First-principles data

formula; case; method; remark; smallest of the three pseudocubic lattice parameters [Å]; intermediate axis length of the pseudocubic unit cell [Å]; max(apc, bpc, cpc) [Å]
HfO2 (monoclinic, P21/c); epitaxial constraint: polar phase (011), biaxial strain -3%, orientation chosen by lowest energy for this phase; DFT (PBEsol); not checked against measurements; 5.071; 5.136; 5.367
HfO2 with the monoclinic P21/c structure, Gd acceptors on 6.25% of the cation sublattice, O-site vacancies (1.56%) providing charge compensation; +1% biaxial strain relative to the polar phase's (001) plane, lowest-energy orientation for this phase, one Hf30Gd2O63 SQS cell; r2SCAN meta-GGA; not checked against measurements; 5.100; 5.272; 5.320
P21/c ZrO2 with 6.25% of the cations replaced by La and 6.25% by Ta; -2% biaxial strain relative to the polar phase's (001) plane, lowest-energy orientation for this phase, one Zr28La2Ta2O64 SQS cell; DFT-LDA; not checked against measurements; 4.951; 5.125; 5.328
antipolar orthorhombic (Pbca) HfO2 with La on 6.25% of the cation sites, Y on 6.25% of the cation sites and compensating vacancies on 3.12% of the O sites; stress-free, one quasi-random Hf28La2Y2O62 cell; r2SCAN+rVV10; not checked against measurements; 5.048; 5.130; 5.266